DFT results

## amorphous-phase Nb$_2$O$_5$, one H2 molecule, one amorphous cell, at its Nb5O5 ring bottleneck, nearest atom 1.75 Å from the center in the gas-free matrix, minimum penetrant–matrix distance H–O 2.12 Å
r2SCAN on r2SCAN+rVV10 geometries results
remark: not checked against measurements; a learned potential made the glass
energy barrier for permeation from the gas phase to the highest saddle point on the most favourable path through the glass: 1.11 eV
diffusion barrier (highest point on the lowest-barrier path through the glass, relative to the lowest-energy site): 1.12 eV

## Si(100)-(2×1) with two H per dimer, one on each dimer atom, reaction Si-H* + SiCl4 → Si-Cl* + SiHCl3, A = 1.18 nm², P = 10 Pa
transition-state theory on r2SCAN+rVV10 results
remark: this method missed its lab check on sticking probabilities
activation energy of the reaction from the adsorbed state, from the local Arrhenius slope at 250 °C: 1.64 eV
log10 of the forward prefactor in s⁻¹ at 250 °C, with the adsorbed state as the initial state: 12.0
log10(k/s⁻¹) from the adsorbed state at 250 °C: -3.8
log10 k$_r$ (reverse reaction, k$_r$ in s⁻¹) at 250 °C: -4.6
log10 γ (γ = reaction probability per collision) at 250 °C: -17.7